Relaxed structures from a DFT study of MoBr adsorbed on Si-terminated Mo3Si(110) precovered with 8.9 O per nm²

They can include metastable forms and reference structures, such as a clean host or a free molecule. Learned potentials proposed many of the starting structures, and made any amorphous part.

A slab (BrMo49O12Si24), relaxed in rev-vdW-DF2 with the first 32 atoms held:
86
Lattice="11.9807 0 0 -3.9936 11.2955 0 0 0 22.5" pbc="T T F"
Si 5.99 0 6
Si 9.984 1.412 6
Si 1.997 2.824 6
Si 5.99 4.236 6
Si -1.997 5.648 6
Si 1.997 7.06 6
Si 5.99 8.472 6
Si -1.997 9.884 6
Mo 0.499 0.706 6.865
Mo 3.494 0.706 6.865
Mo -0.499 3.53 6.865
Mo 8.486 3.53 6.865
Mo 4.493 6.354 6.865
Mo 7.488 6.354 6.865
Mo 0.499 9.178 6.865
Mo 3.494 9.178 6.865
Mo 7.987 0.706 7.729
Mo 5.99 2.118 7.729
Mo 3.994 3.53 7.729
Mo 1.997 4.942 7.729
Mo 0 6.354 7.729
Mo -1.997 7.766 7.729
Mo 7.987 9.178 7.729
Mo 5.99 10.589 7.729
Mo 1.498 2.118 8.594
Mo 10.483 2.118 8.594
Mo 6.489 4.942 8.594
Mo 9.485 4.942 8.594
Mo 2.496 7.766 8.594
Mo 5.491 7.766 8.594
Mo -1.498 10.589 8.594
Mo 1.498 10.589 8.594
Si 7.983 2.81 9.429
Si -0.002 4.254 9.443
Si 7.982 7.082 9.43
Si 3.986 1.401 9.474
Si 3.974 5.655 9.46
Si 0.016 8.47 9.463
Si 3.994 9.867 9.474
Si -3.993 11.291 9.488
Mo 9.426 0.662 10.287
Mo 5.427 3.48 10.329
Mo 2.497 3.596 10.343
Mo -1.517 6.436 10.307
Mo -2.526 9.151 10.33
Mo 6.518 0.781 10.354
Mo 1.439 6.318 10.367
Mo 6.497 9.229 10.387
Mo 10.039 3.511 11.109
Mo 8.055 4.873 11.063
Mo 6.083 6.252 11.09
Mo 2.066 0.683 11.203
Mo 0.031 2.103 11.17
Mo 4.121 7.653 11.234
Mo 2.138 9.139 11.179
Mo 0.088 10.525 11.164
Mo 8.425 7.7 12.147
Mo -0.435 7.801 12.062
Mo 4.479 2.092 12.168
Mo 7.505 2.133 12.201
Mo 3.562 4.921 12.158
Mo 0.398 5.027 12.21
Mo 4.537 10.541 12.161
Mo 7.433 10.586 12.218
Si 10.092 1.448 12.684
Si 9.924 5.639 12.729
Si -2.005 9.967 12.707
Si 1.902 11.272 12.737
Si 1.782 2.808 12.77
Si 6.073 4.23 12.769
Si 1.973 7.166 12.767
Si 5.942 8.314 12.869
O -0.5 9.58 13.241
O 2.745 1.567 13.269
O 3.467 6.741 13.292
O 2.778 9.976 13.251
O 8.71 1.026 13.545
O 4.632 3.771 13.543
O 5.965 1.374 13.618
O 1.899 4.254 13.561
O 0.645 6.694 13.632
O -3.302 9.451 13.578
O 5.913 9.82 13.599
Mo 7.732 5.597 13.809
O 6.96 7.401 13.864
Br 8.312 4.383 15.804

A slab (BrMo49O12Si24), relaxed in rev-vdW-DF2 with the first 32 atoms held:
86
Lattice="11.9807 0 0 -3.9936 11.2955 0 0 0 22.5" pbc="T T F"
Si 5.99 0 6
Si 9.984 1.412 6
Si 1.997 2.824 6
Si 5.99 4.236 6
Si -1.997 5.648 6
Si 1.997 7.06 6
Si 5.99 8.472 6
Si -1.997 9.884 6
Mo 0.499 0.706 6.865
Mo 3.494 0.706 6.865
Mo -0.499 3.53 6.865
Mo 8.486 3.53 6.865
Mo 4.493 6.354 6.865
Mo 7.488 6.354 6.865
Mo 0.499 9.178 6.865
Mo 3.494 9.178 6.865
Mo 7.987 0.706 7.729
Mo 5.99 2.118 7.729
Mo 3.994 3.53 7.729
Mo 1.997 4.942 7.729
Mo 0 6.354 7.729
Mo -1.997 7.766 7.729
Mo 7.987 9.178 7.729
Mo 5.99 10.589 7.729
Mo 1.498 2.118 8.594
Mo 10.483 2.118 8.594
Mo 6.489 4.942 8.594
Mo 9.485 4.942 8.594
Mo 2.496 7.766 8.594
Mo 5.491 7.766 8.594
Mo -1.498 10.589 8.594
Mo 1.498 10.589 8.594
Si 3.995 5.647 9.432
Si 4.001 9.915 9.45
Si 11.978 0 9.479
Si 3.991 1.402 9.455
Si 7.947 2.871 9.473
Si 0.016 4.24 9.456
Si 8.002 7.039 9.468
Si 0.018 8.471 9.479
Mo 2.5 3.552 10.238
Mo 9.415 0.719 10.335
Mo 6.5 0.776 10.315
Mo 1.506 6.308 10.332
Mo 5.418 3.49 10.353
Mo -1.439 6.406 10.356
Mo -2.546 9.122 10.364
Mo 6.508 9.262 10.358
Mo 9.992 3.561 11.032
Mo 6.019 6.317 11.114
Mo 4.075 7.756 11.106
Mo 2.053 0.691 11.15
Mo -0.036 2.073 11.189
Mo 2.121 9.165 11.162
Mo 0.058 10.542 11.179
Mo 7.969 4.968 11.377
Mo 4.42 2.138 12.147
Mo 7.51 2.146 12.103
Mo 0.524 4.921 12.076
Mo 3.528 4.9 12.059
Mo -0.278 7.67 12.108
Mo 8.393 7.798 12.144
Mo 4.564 10.686 12.174
Mo 7.471 10.699 12.151
Si 5.886 0.027 12.717
Si 1.927 2.841 12.669
Si 2.226 6.99 12.783
Si 6.001 8.466 12.838
Si -1.987 10.001 12.769
O 11.363 1.299 13.181
Si 9.994 2.241 13.244
O 7.237 3.948 13.162
O 8.778 5.978 13.166
O -0.478 9.48 13.219
Si 10.082 4.928 13.251
O 2.781 10.064 13.258
Si 5.815 4.769 13.367
O 8.719 1.198 13.548
O 5.925 1.46 13.528
O 4.54 3.695 13.541
O 5.998 10.025 13.531
O -0.608 5.932 13.571
O -3.276 9.43 13.628
Mo 4.57 6.818 13.761
O 10.035 3.584 14.271
Br 4.583 7.384 16.084

A slab (BrMo49O12Si24), relaxed in rev-vdW-DF2 with the first 32 atoms held:
86
Lattice="11.9807 0 0 -3.9936 11.2955 0 0 0 22.5" pbc="T T F"
Si 5.99 0 6
Si 9.984 1.412 6
Si 1.997 2.824 6
Si 5.99 4.236 6
Si -1.997 5.648 6
Si 1.997 7.06 6
Si 5.99 8.472 6
Si -1.997 9.884 6
Mo 0.499 0.706 6.865
Mo 3.494 0.706 6.865
Mo -0.499 3.53 6.865
Mo 8.486 3.53 6.865
Mo 4.493 6.354 6.865
Mo 7.488 6.354 6.865
Mo 0.499 9.178 6.865
Mo 3.494 9.178 6.865
Mo 7.987 0.706 7.729
Mo 5.99 2.118 7.729
Mo 3.994 3.53 7.729
Mo 1.997 4.942 7.729
Mo 0 6.354 7.729
Mo -1.997 7.766 7.729
Mo 7.987 9.178 7.729
Mo 5.99 10.589 7.729
Mo 1.498 2.118 8.594
Mo 10.483 2.118 8.594
Mo 6.489 4.942 8.594
Mo 9.485 4.942 8.594
Mo 2.496 7.766 8.594
Mo 5.491 7.766 8.594
Mo -1.498 10.589 8.594
Mo 1.498 10.589 8.594
Si 7.99 2.812 9.438
Si 7.987 7.078 9.424
Si -0.003 0.005 9.489
Si 3.991 1.405 9.462
Si -0.002 4.24 9.466
Si 3.975 5.668 9.466
Si 0.002 8.462 9.461
Si 4.005 9.883 9.465
Mo 6.511 0.788 10.314
Mo 5.431 3.484 10.332
Mo 2.51 3.598 10.332
Mo -1.518 6.421 10.309
Mo -2.525 9.16 10.329
Mo 9.428 0.661 10.357
Mo 1.437 6.32 10.38
Mo 6.512 9.22 10.362
Mo 10.025 3.507 11.124
Mo 8.043 4.89 11.07
Mo 6.075 6.27 11.085
Mo 2.109 0.681 11.172
Mo 0.051 2.072 11.191
Mo 2.122 9.142 11.153
Mo 0.106 10.514 11.159
Mo 4.124 7.705 11.254
Mo -0.45 7.776 12.073
Mo 4.511 2.037 12.155
Mo 7.418 2.131 12.189
Mo 3.584 4.933 12.153
Mo 0.414 5.06 12.239
Mo 8.456 7.736 12.159
Mo 4.5 10.603 12.198
Mo 7.541 10.599 12.172
Si 1.875 2.867 12.71
Si 9.918 5.635 12.748
Si -1.969 9.98 12.721
Si 2.055 11.152 12.708
Si 9.978 1.676 12.801
Si 6.059 4.239 12.782
Si 2.028 7.275 12.814
Si 5.966 8.405 12.828
O 2.727 1.557 13.234
O -0.475 9.568 13.25
O 11.472 1.133 13.255
O 3.505 6.725 13.289
O 4.624 3.75 13.541
O 8.661 1.048 13.59
O 5.915 1.282 13.585
O 1.915 4.278 13.568
O 0.692 6.737 13.63
O -3.248 9.435 13.6
O 5.952 9.915 13.554
Mo 7.707 5.637 13.802
O 6.944 7.455 13.819
Br 8.255 4.45 15.824

A slab (BrMo49O12Si24), relaxed in rev-vdW-DF2 with the first 32 atoms held:
86
Lattice="11.9807 0 0 -3.9936 11.2955 0 0 0 22.5" pbc="T T F"
Si 5.99 0 6
Si 9.984 1.412 6
Si 1.997 2.824 6
Si 5.99 4.236 6
Si -1.997 5.648 6
Si 1.997 7.06 6
Si 5.99 8.472 6
Si -1.997 9.884 6
Mo 0.499 0.706 6.865
Mo 3.494 0.706 6.865
Mo -0.499 3.53 6.865
Mo 8.486 3.53 6.865
Mo 4.493 6.354 6.865
Mo 7.488 6.354 6.865
Mo 0.499 9.178 6.865
Mo 3.494 9.178 6.865
Mo 7.987 0.706 7.729
Mo 5.99 2.118 7.729
Mo 3.994 3.53 7.729
Mo 1.997 4.942 7.729
Mo 0 6.354 7.729
Mo -1.997 7.766 7.729
Mo 7.987 9.178 7.729
Mo 5.99 10.589 7.729
Mo 1.498 2.118 8.594
Mo 10.483 2.118 8.594
Mo 6.489 4.942 8.594
Mo 9.485 4.942 8.594
Mo 2.496 7.766 8.594
Mo 5.491 7.766 8.594
Mo -1.498 10.589 8.594
Mo 1.498 10.589 8.594
Si 7.972 2.806 9.439
Si 0.012 4.234 9.425
Si -3.981 11.274 9.441
Si 3.983 1.413 9.463
Si 4.003 5.64 9.492
Si 7.993 7.038 9.468
Si -0.022 8.489 9.467
Si 3.996 9.888 9.477
Mo 9.491 0.641 10.336
Mo 5.461 3.466 10.332
Mo -1.413 6.35 10.326
Mo 1.526 6.342 10.302
Mo 6.556 9.193 10.331
Mo 6.554 0.743 10.369
Mo 2.514 3.549 10.361
Mo -2.528 9.087 10.371
Mo -0.104 2.153 11.108
Mo 9.899 3.535 11.078
Mo 1.852 0.759 11.193
Mo 7.951 4.944 11.155
Mo 5.936 6.372 11.206
Mo 3.95 7.854 11.182
Mo 1.91 9.257 11.159
Mo -0.087 10.701 11.157
Mo 4.351 2.129 12.146
Mo 0.486 4.933 12.09
Mo -0.476 7.844 12.061
Mo 7.448 10.665 12.146
Mo 7.541 2.05 12.215
Mo 3.438 4.906 12.197
Mo 8.621 7.689 12.247
Mo 4.508 10.592 12.173
Si 10.004 5.521 12.749
Si 2.091 7.121 12.723
Si 6.088 8.343 12.731
Si 1.985 11.184 12.748
Si 1.748 2.791 12.846
Si 6.172 4.259 12.77
Si -1.892 9.903 12.752
Si 9.988 1.578 12.867
O 4.459 0.297 13.239
O 1.213 8.41 13.243
O 4.579 8.739 13.25
O 5.198 5.492 13.264
O -2.77 11.197 13.255
O 10.029 0.019 13.549
O 6.02 2.808 13.549
O 7.289 0.37 13.63
O 3.217 3.219 13.573
O 1.98 5.724 13.592
O -1.866 8.5 13.633
O 7.399 8.881 13.578
Mo -0.604 3.431 13.686
Br -0.312 3.449 16.067

A slab (Mo48O12Si24), relaxed in rev-vdW-DF2 with the first 32 atoms held:
84
Lattice="11.9807 0 0 -3.9936 11.2955 0 0 0 22.5" pbc="T T F"
Si 5.99 0 6
Si 9.984 1.412 6
Si 1.997 2.824 6
Si 5.99 4.236 6
Si -1.997 5.648 6
Si 1.997 7.06 6
Si 5.99 8.472 6
Si -1.997 9.884 6
Mo 0.499 0.706 6.865
Mo 3.494 0.706 6.865
Mo -0.499 3.53 6.865
Mo 8.486 3.53 6.865
Mo 4.493 6.354 6.865
Mo 7.488 6.354 6.865
Mo 0.499 9.178 6.865
Mo 3.494 9.178 6.865
Mo 7.987 0.706 7.729
Mo 5.99 2.118 7.729
Mo 3.994 3.53 7.729
Mo 1.997 4.942 7.729
Mo 0 6.354 7.729
Mo -1.997 7.766 7.729
Mo 7.987 9.178 7.729
Mo 5.99 10.589 7.729
Mo 1.498 2.118 8.594
Mo 10.483 2.118 8.594
Mo 6.489 4.942 8.594
Mo 9.485 4.942 8.594
Mo 2.496 7.766 8.594
Mo 5.491 7.766 8.594
Mo -1.498 10.589 8.594
Mo 1.498 10.589 8.594
Si 0.017 4.221 9.441
Si 4.002 5.628 9.431
Si 0.001 0.011 9.485
Si 3.985 1.412 9.472
Si 7.95 2.863 9.476
Si 7.987 7.04 9.475
Si 0.013 8.48 9.48
Si 4 9.907 9.463
Mo 9.423 0.698 10.34
Mo 6.5 0.768 10.325
Mo 2.507 3.582 10.281
Mo 1.461 6.302 10.289
Mo 6.514 9.259 10.312
Mo 5.431 3.481 10.38
Mo -1.454 6.41 10.361
Mo -2.553 9.128 10.362
Mo 10.033 3.54 11.047
Mo 4.039 7.711 11.097
Mo 2.05 0.697 11.165
Mo -0.021 2.048 11.228
Mo 6.007 6.298 11.164
Mo 2.099 9.152 11.167
Mo 0.058 10.559 11.195
Mo 8.078 4.962 11.33
Mo 7.566 2.097 12.112
Mo 0.508 4.938 12.085
Mo 3.463 4.973 12.083
Mo -0.317 7.693 12.113
Mo 8.413 7.763 12.137
Mo 4.402 2.164 12.231
Mo 4.563 10.619 12.176
Mo 7.431 10.606 12.193
Si 5.887 0.029 12.73
Si 1.951 2.861 12.69
Si 2.132 7.02 12.695
Si 5.97 8.354 12.696
Si 5.909 4.404 12.793
Si -2.004 10.003 12.776
O 11.38 1.232 13.202
O 7.38 3.846 13.243
O 8.797 5.954 13.165
O -0.499 9.486 13.236
Si 10.021 2.187 13.266
Si 10.086 4.894 13.279
O 2.78 10.058 13.264
O 8.752 1.136 13.561
O 5.913 1.451 13.566
O 4.578 3.894 13.63
O -0.606 5.906 13.588
O -3.291 9.41 13.63
O 5.925 9.804 13.566
O 10.067 3.537 14.282
